First-principles data

According to r²SCAN, YNb2Ni9 (R-3m) has an average Bader volume of Y of 13.6 Å^3, an average Bader volume of Nb of 14.4 Å^3 and an average Bader volume of Ni of 12.5 Å^3.